Simulation summary

pentaniobium trisilicide [Fmmm]; DFT-PBEsol; lattice constant a 9.254 Å; lattice constant b 9.255 Å; lattice constant c 11.80 Å
ilmenite-type lithium tantalate, (0001) surface plane, 14.5 Å film; DFT-PBEsol; electron affinity 2.36 eV
B1 yttrium nitride; PET-OMat-S (machine-learned potential); shear modulus (Hill average) 118.7 GPa; Young's modulus (Hill average) 283.2 GPa; elastic constant C11 304.8 GPa; elastic constant C12 78.02 GPa; elastic constant C44 122.4 GPa; Poisson's ratio (Hill average) 0.193
CoIr [C2/m]; MACE-MPA-0 (machine-learned potential); shear modulus (Hill average) 144.6 GPa; Young's modulus (Hill average) 368.9 GPa; highest zone-centre vibration of the computed cell 232.6 cm⁻¹; energy of mixing from Co and Ir in the P63/mmc structure -18.08 meV/atom; Poisson's ratio (Hill average) 0.275; longitudinal speed of sound in a polycrystal 5.349 km/s
AlAs3Ga2In3P3 [P31m], neutral P-on-As antisite defect (next to 1 Al and 3 In), 36-atom cell; DFT-PBE; mean outward shift of the defect site's first shell of neighbours -0.064 Å; largest shift of a host atom 0.078 Å
MgO2Zn [R3m], neutral O vacancy (next to 1 Mg and 3 Zn), 28-atom cell; DFT-PBEsol; mean outward shift of the defect site's first shell of neighbours -0.142 Å; largest shift of a host atom 0.208 Å
hexagonal barium cobaltite; DFT-PBEsol; lattice constant a 5.611 Å; lattice constant c 4.707 Å; density 6.321 g/cm³; mean distance to the nearest neighbour 2.054 Å; mean distance from Co to its 6 nearest neighbours 1.865 Å [observed: a = 5.652, c = 4.763 Å (2H-BaNiO3 type), density 6.1 g/cm³ (BaNiO3 type)]
MnP-type nickel monosilicide, (110) surface plane, 8.4 Å film; DFT-PBE (remark: doubtful: it includes the strain energy of another functional's geometry); surface energy 1.99 J/m2
ZrSe3 [P21/m], sheet, 1 layer; PBE+D3(BJ); calculated smallest direct gap 0.503 eV
Mo4S3Se3Te2 [Pm], neutral Mo vacancy (site 1 of 4), 24-atom cell, from the pure elements; PET-MAD-S 1.6+D3(BJ) (machine-learned potential); formation energy 5.10 eV
C2NZr3 [P6_322]; r²SCAN+SOC (remark: doubtful: it includes the strain energy of another functional's geometry); formation energy -1.19 eV/atom
Al3As5In2 [C2]; vdW-DF; hole mass (harmonic mean over directions) 0.134 m_e
hexagonal gadolinium oxide [P-3m1]; LDA+U; magnetic moment 2.80 μB/atom
AuCrS2 [R-3m], (11-20) surface plane, 7.1 Å film; DFT (LDA) (remark: doubtful: it includes the strain energy of another functional's geometry); surface energy 0.83 J/m2
Si3Ti3VW [P6_322]; DFT-r2SCAN; density 6.543 g/cm³; mean distance to the nearest neighbour 2.537 Å; lattice constant a 7.357 Å; lattice constant c 5.009 Å; mean distance from V to its 8 nearest neighbours 2.563 Å; mean distance from W to its 8 nearest neighbours 2.563 Å
MgYAg [P31m], neutral Ag-on-Y antisite, 27-atom cell, from the pure elements; r²SCAN+D3(BJ)-ATM (remark: doubtful: it includes the strain energy of another functional's geometry); formation energy 1.50 eV
willemite-II silicon nitride [I-43d], substitutional vanadium impurity at the Si site, 1 in 12; DFT-PBEsol; net spin moment of the cell 1 μB; largest spin moment on one atom 0.908 μB
Sr2N [R-3m]; r²SCAN+D3(BJ); density of states within about 0.2 eV of the Fermi level 0.289 states/eV per atom; mean Fermi velocity 5.133 10⁵ m/s
diamond cubic Si [Fd-3m]; DFT-PBE; longitudinal speed of sound in a polycrystal 8.695 km/s; transverse speed of sound in a polycrystal 5.242 km/s; elastic Debye temperature 631.0 K [observed: longitudinal speed of sound 8.47 km/s, transverse speed of sound 5.35 km/s (298 K, isotropic average from elastic moduli), Debye temperature 645 K (single crystal, 280 K)]
S4Se3TeZn8 [Pm]; r²SCAN+D4; hole mass (harmonic mean over directions) 0.349 m_e
Ge4S2SeTe [Cm]; DFT (LDA); calculated smallest direct gap 0.839 eV
TaMoSe2Te2 [P3m1]; rev-vdW-DF2; density of states within about 0.4 eV of the Fermi level 0.430 states/eV per atom
InN4Sc3 [C2/m], substitutional Al impurity at the In site, 1 in 4; DFT-r2SCAN; lattice constant a 20.93 Å; lattice constant b 3.196 Å; lattice constant c 5.537 Å; mean distance from the doped site to its 6 nearest neighbours 2.165 Å; change in volume per atom -2.245 %
Ag2NiSn [P4/nmm], (100) surface, 6.3 Å film; WC (remark: doubtful: it includes the strain energy of another functional's geometry); surface energy 1.14 J/m2